Computed values

Q: What does r2SCAN give for oxide argyrodite Li6O(PO4)Br?
A: The splitting of the top two valence bands is 0.00 eV.

Task: estimate the r2SCAN result for tetragonal Rb3BeF5 (I4/mcm).
Answer: splitting of the top two valence bands 0.00 eV

Task: estimate the r2SCAN result for cubic LiZrRhGe (F-43m).
Answer: splitting of the top two valence bands 0.00 eV

Q: What does r2SCAN give for rhombohedral CuInAl4S8 (R3m)?
A: The splitting of the top two valence bands is 0.00 eV.

Q: What does r2SCAN give for tetragonal PrNdS2F2 (P4mm)?
A: The splitting of the top two valence bands is 0.00 eV.

Q: What does r2SCAN+rVV10 give for orthorhombic tin ditelluride (SnTe2) (Ibam)?
A: The splitting of the top two valence bands is 0.00 eV.

Task: estimate the r2SCAN+rVV10 result for monoclinic C11H13N5NiOS4 (P2_1).
Answer: splitting of the top two valence bands 0.00 eV

Q: What does r2SCAN give for half-Heusler TiPdSn?
A: The splitting of the top two valence bands is 0.00 eV.

Task: estimate the r2SCAN+rVV10 result for Cs2Y2SeS3 (P3m1).
Answer: splitting of the top two valence bands 0.00 eV

Q: What does r2SCAN give for monoclinic K3NaV2O7 (C2/m)?
A: The splitting of the top two valence bands is 0.01 eV.

Q: What does r2SCAN+rVV10 give for triclinic C13H17BrCl2N2OPtS (P-1)?
A: The splitting of the top two valence bands is 0.07 eV.

Task: estimate the r2SCAN+rVV10 result for tetragonal Tl2BeSnS4 (I-4).
Answer: splitting of the top two valence bands 0.57 eV

Q: What does r2SCAN give for rhombohedral NaAgCl2 (R-3m)?
A: The splitting of the top two valence bands is 0.00 eV.

Q: What does r2SCAN give for Ba4InSbO8 (Cmmm)?
A: The splitting of the top two valence bands is 0.03 eV.

Q: What does r2SCAN+rVV10 give for monoclinic K2SrI2Br2 (C2/m)?
A: The splitting of the top two valence bands is 0.15 eV.

Task: estimate the r2SCAN+rVV10 result for monoclinic Ca6TeSe5 (C2/m).
Answer: splitting of the top two valence bands 0.00 eV

Task: estimate the r2SCAN result for rhombohedral BiMg2ScO6 (R3).
Answer: splitting of the top two valence bands 0.00 eV

Q: What does r2SCAN give for triclinic Cs2GeP4O13 (P-1)?
A: The splitting of the top two valence bands is 0.00 eV.

Task: estimate the r2SCAN+rVV10 result for triclinic C6H8N2O2 (P-1).
Answer: splitting of the top two valence bands 0.07 eV

Q: What does r2SCAN+rVV10 give for monoclinic Cs4CuAgP2 (C2/m)?
A: The splitting of the top two valence bands is 0.55 eV.

Task: estimate the r2SCAN+rVV10 result for monoclinic C7H9CuIN (C2/c).
Answer: splitting of the top two valence bands 0.12 eV

Task: estimate the r2SCAN result for hexagonal sodium arsenide (Na3As) (P6_3/mmc).
Answer: splitting of the top two valence bands 0.00 eV

Task: estimate the r2SCAN result for monoclinic Pr2MgPtO6 (P2_1/c).
Answer: splitting of the top two valence bands 0.00 eV

Q: What does r2SCAN give for monoclinic barium carbonate (BaCO3) (C2/c)?
A: The splitting of the top two valence bands is 0.21 eV.